Computed values

We ran r2SCAN+U on orthorhombic Ni₄TiO₆ (nickel titanium oxide) [#70] and found that its B_0 is 174 GPa.
We ran r2SCAN, without spin-orbit coupling, averaged at 300 K, over all directions on monoclinic Ca₃MgCdO₅ (calcium magnesium cadmium oxide) [#8] and found that its mean hole effective mass m_h* is 2.10 mₑ.
We ran r2SCAN on orthorhombic Al₂C₃MgSi [#62] and found that its calculated VBM–CBM gap is 2.28 eV.
When rhombohedral B₂Ba₃Te₆ [#167] is calculated with HSE06, the calculated minimum direct band gap is 2.48 eV, the calculated E_g (with SOC) is 2.22 eV, the ρ_calc is 4.82 g/cc and the energy relative to the most stable decomposition products is 201 meV atom⁻¹.
We ran r2SCAN on tetragonal C₂N₅Ti₈ [#92] and found that its B_0 is 245 GPa.
We ran GW (G0W0@r2SCAN) on hexagonal Cs₂F₃O₃Tc [#186] (start: r²SCAN) and found that its calculated VBM–CBM gap is 6.19 eV.
When a rhombohedral intermetallic Rh₆Pt₃Sn(0001) slab [#166] (sites: 2) is calculated with the study of adsorption in the RPA (on RPBE's orbitals and structures), the RPA site-preference energy of CO (top minus best other site) is -0.11 eV.
We ran r2SCAN+U on a (010)-oriented surface of orthorhombic Ti₂W₃O₁₃ (titanium tungsten oxide) [#20] (on: cation) and found that its energy change upon H₂O adsorption on a metal or metalloid ion is -1.04 eV, its energy change upon NH₃ adsorption on a metal or metalloid ion is -1.38 eV and its adsorption energy difference (H₂O minus NH₃) at a metal or metalloid cation site is 0.34 eV.
When a tetragonal intermetallic Fe₃Ga₂(105) slab [#139] is calculated with r2SCAN, the E_vac − E_F is 4.68 eV.
When a 2H-S₂V(0001) slab is calculated with r2SCAN+rVV10, the ionization potential (IP) is 6.21 eV.
When berlinite (AlO₄P) [#152] is calculated with HSE06, the calculated minimum direct band gap is 7.91 eV.
We ran r2SCAN+U on Ba2Cu(AsO4)2 [C2/m] and found that its B_0 is 59 GPa.
We ran r2SCAN on a Ruddlesden-Popper IrO₄Sr₂(001) slab and found that its surface energy is 0.68 J/m².
When a (11-2)-oriented surface of monoclinic Ni₉Rh₂O₁₂ (nickel rhodium oxide) [#12] is calculated with r2SCAN+U, the surface energy is 1.68 J/m².
We ran r2SCAN on orthorhombic intermetallic ZrNb₇In₂₀ [#63] and found that its ΔE_f is -0.17 eV/atom.
We ran r2SCAN on LaTi3VN5 [Pmmn] (no spin) and found that its ρ_calc is 6.17 g/cc, its atomization energy per atom is 6.32 eV/atom and its DOS at E_F is 0.416 per eV per atom.
We ran r2SCAN+U on a neutral As vacancy in SrV11As8O35 [P4] and found that its vacancy-induced Δμ_tot is 1 μB.
We ran r2SCAN+rVV10 on the (10-11) surface of PdAuBi [P63/mmc] (remark: perhaps lowered by a distortion) and found that its surface energy is 0.71 J/m².
When monoclinic ordered HfGa₀.₅Al₀.₅ [#14] is calculated with r2SCAN, the average vacancy-set energy is 2.79 eV.
We ran r2SCAN on monoclinic Ca₂TiO₄ (calcium titanium oxide) [#14] and found that its electron self-trapping energy is 0.94 eV, its self-trapped electron level depth is 2.24 eV and its Ti-centered electron polaron level depth is 2.24 eV.
When orthorhombic ScWO₄ (scandium tungsten oxide) [#65] is calculated with r2SCAN+U, the modulus of rigidity is 102 GPa and the Young's modulus (Y) is 264 GPa.
We ran the study of doping limits (r2SCAN+rVV10, against HSE06's band edges) on AlSiTe [R-3m] and found that its p-type pinning level E_pin − E_VBM is -0.63 eV and its n-type Fermi-level pinning position below the conduction band edge is 0.39 eV.
We ran r2SCAN+rVV10 on monoclinic Cl₂NTa [#12] and found that its ΔE_f is -1.52 eV/atom.
We ran r2SCAN on tetragonal intermetallic Pr₂ZrIr [#129] and found that its atomic volume is 28.2 Å3/atom.